Computed values

ωB97M-V//ωB97X-D3(BJ) gives Zn(NiPr2)⁻(g) → Zn(g) + NiPr2⁻(g) (remark: not checked against measurements) a fragmentation energy at 0 K of 1.03 eV. r2SCAN ΔSCF on HSE06 geometries gives a Si atom (bonded to 3 Si at 2.35 to 2.37 Å; 0.0 Å from the defect's centre; 0.6 Å into the Si from the interface) at a Si dangling bond (backed by three Si, a centre of the Pb family) (charge -1; 0.6 Å into the Si from the interface) in a stack of nitrided SiO2/Si(110) (remark: atoms' shifts narrowly missed their lab check; one small model of the interface; the frozen core made Si's shifts 12% too large in test molecules) a Si 2p BE shift vs. the same atom without the defect of -1.54 eV. RPA+rSE@PBEsol//r2SCAN+rVV10 predicts that the TiCl4 + chlorinated monoclinic HfO2(-111) system with 2.3 terminal and 6.9 bridging Cl per nm² (molecular adsorption, coverage 0.76 nm⁻²) (remark: not checked against measurements) has an E_ads (negative for stable adsorption) of -0.39 eV. one-shot HSE06 on r2SCAN+rVV10 orbitals and geometries gives an isolated slab with 8 metal-atom layers built from bulk ferroelectric Pca21 Hf0.5Zr0.5O2 in the (110) orientation (polar axis c, Hf and Zr in alternate planes, in-plane lattice relaxed, with areas as cut, bare) (remark: not checked against measurements) an E_surf (mean of both faces) of 1.57 J/m^2, a relative energy ΔE referenced to monoclinic P21/c bulk of 518.5 meV per cation and an E_rel of the parent crystal (reference: bulk monoclinic P21/c) of 66.7 meV per cation. r2SCAN+rVV10 gives As substituting for Si at the coincidence interface of Si-terminated CoSi2(111) with two sheets of graphene (most stable site, one solute atom per 1.10 nm², matched at 3:7 surface cells, rotated by 10.9°, graphene strained by 0.1% and 0.1%) (remark: an idealized interface, with no sites tried inside the graphene) a minimum As-Co distance from the solute of 2.32 Å, a minimum As-Si distance from the solute of 2.73 Å, a net atomic charge of the As solute (Bader) of -0.15 e and a V_Vor(As solute) of 20.1 Å³. GGA-PBEsol gives beta1-PdZn (remark: not checked against measurements) an a-axis Drude plasma energy squared of 39.1 eV² and a ħ²ω_p² (Drude, E ∥ c) of 81.8 eV². ωB97M-V//PBE0-D3(BJ) gives the gas-phase reaction Cu(hfac)(N2) → Cu(hfac) + N2 (hfac: hexafluoroacetylacetonato) (remark: this method missed its lab check) a BDE_298 of 67.5 kJ/mol, a ΔG_rxn at 298 K and 1 bar of 27 kJ/mol, a ΔG_rxn at 500 K and 1 bar of -2 kJ/mol and a ΔG_rxn at 700 K and 1 bar of -30 kJ/mol. RPBE at r2SCAN's lattice predicts that a monovacancy next to a H interstitial in Si (silicon) (charge -1, C3v symmetry, local vibrational mode: the 2nd highest of 2, a bend or wag of H across its bond to Si, 2-fold degenerate) (remark: the ground state's spin is unsure) has a harmonic mode frequency ω (64-site supercell, Brillouin zone sampled at one point) of 516 cm-1. HSE06 gives N_O in amorphous In-Ga-Zn-O (In:Ga:Zn = 2:2:1) (original O-site coordination: 1 Ga + 2 In at 1.79, 2.10 and 2.12 Å, respectively) (remark: a learned potential made the glass; not checked against measurements, and a related check on crystals missed; a single hole may be bound too weakly; one site in one model) an effective correlation energy U of 1.20 eV. r2SCAN-D4//ωB97X-D3(BJ) gives the gas-phase ion-pair formation e⁻ + InMeI2 → InMeI⁺ + I⁻ + e⁻ (remark: not checked against measurements) a thermochemical onset at 0 K of 6.52 eV. rev-vdW-DF2//r2SCAN+rVV10 gives the reaction La(acac)3* + 3 H* (on O) → La vacancy holding 3 H + La(acac)3(g) at a top La atom (originally bonded to 6 O) on bare hexagonal La2O3(0001) (1.20 nm² cell) (remark: not checked against measurements; a state may be metastable; crowded by its periodic images) an E_des(etch product) of 3.62 eV. GGA-PBEsol gives GaAs in F-43m (in biaxial tension in (111), equal strains in the plane, free along its normal) (remark: not checked against measurements) a biaxial σ_ideal (true stress, first peak) of 12.3 GPa and a biaxial engineering strain ε_peak corresponding to the peak stress of 20 %.